Calculated properties

Compound; Symmetry; Case; Functional; Remark; Result
scandium trialuminide; Pm-3m, cubic; unsupported (110) film with a thickness of 0.72 nm, made, 5 atomic layers, Al-terminated on both sides, ordered Cl adlayer of 4.2 atoms/nm² on the top surface, T = 300 K, transport along [1-10]; RPBE on rescaled r2SCAN geometries; not checked against measurements; "G_ball/W (ΔE_F = -0.2 eV) 5.51 G₀/nm; G_ball/W (ΔE_F = -0.1 eV) 5.46 G₀/nm; G_ball/W (ΔE_F = +0.1 eV) 4.25 G₀/nm; G_ball/W (ΔE_F = +0.2 eV) 4.30 G₀/nm"
the aqueous cleavage of the Si-H bond of Si-H at a corner of a ten-atom cage cut from silicon and capped with H, as on a (111) face (a cluster model of silicon) by F⁻; -; 3 further explicit waters, etchant at 1 mol/L, an alternative to the lowest path found, associative path; ωB97M-V/SMD//B3LYP-D4; this method missed its lab check; Gibbs free energy barrier at 25 °C (largest rise from the reactants or any preceding minimum) 153.1 kJ mol⁻¹
reduced-density amorphous InGaZnO4 (ρ = 5.53 g cm⁻³); -; "O atom (bonded to 2 Ga and 1 Zn; 2.97 Å from the defect) at an O vacancy (charge 0; the missing O was bonded to 1 In, 2 Ga and 1 Zn; nearest metals Ga at 1.7 Å, Zn at 1.8 Å, In at 2.4 Å, Ga at 2.5 Å and Ga at 3.4 Å)"; r2SCAN; "not checked against measurements; a learned potential made the glass; with the core hole its sign may differ"; "initial-state oxygen 1s core-electron binding energy minus its mean value in the film without defects 0.30 eV; initial-state oxygen 1s core-electron binding energy minus that of the same atom without the defect -0.22 eV"
amorphous porous organosilicate (SiCOH) with a 2:3 molar ratio of methyl groups to silicon (Si27C18O45H54 structural model); -; one CH4 molecule, bottleneck of one cell, d(center–nearest atom) = 2.66 Å in the unperturbed host, guest–host d_min = 2.25 Å for H···H; transition-state theory on r2SCAN+rVV10; "not checked against measurements; the glass is a bond-switching model; one of the path's saddles is unconfirmed, so the barrier may be too low; uncertain by an order of magnitude or more; a real film may be far more permeable"; "log10 of that cell's dilute-gas permeability in mol/(m s Pa) at 25 °C -11.6; log10 of that cell's dilute-gas permeability in mol/(m s Pa) at 200 °C -12.1; log10 of that cell's dilute-gas permeability in mol/(m s Pa) at 400 °C -12.3"